Computed values

r²SCAN + SOC run on C7H5NO5Sr in P-1, triclinic, free holes (remark: The holes are so heavy that they may hop rather than move in bands, which the calculation assumes) finished: thermopower S with 1e+18 carriers/cm³ at 600 K = 781 uV/K, thermopower S with 1e+19 carriers/cm³ at 600 K = 582 uV/K, thermopower S with 1e+20 carriers/cm³ at 600 K = 384 uV/K, thermopower S with 1e+21 carriers/cm³ at 600 K = 186 uV/K
PBEsol + SOC run on MoHfAs in P-62m, hexagonal finished: electrical resistivity along the a axis at 300 K = 120 μΩ-cm, c-axis resistivity at 300 K = 33 μΩ-cm
DFT-r2SCAN run on CdAg2SiSe2S2 in Fmm2, orthorhombic (remark: signs depend on the cell's orientation) finished: piezoelectric stress coefficient e15 = -0.27 C/m², piezoelectric stress coefficient e24 = 0.24 C/m², piezoelectric stress coefficient e31 = -0.20 C/m², piezoelectric stress coefficient e32 = 0.26 C/m², piezoelectric stress coefficient e33 = 0.03 C/m²
DFT-r2SCAN run on Ca2GeO4 (calcium orthogermanate) in Pnma, orthorhombic, Ca 2p core level, reference: calcium, in space group 225 finished: core-electron binding energy (CEBE) measured from the VB top = 343.77 eV, core-level ΔE_b = -2.43 eV, initial-state contribution to the core-level shift = -5.37 eV, screening contribution to the core-level shift = 2.94 eV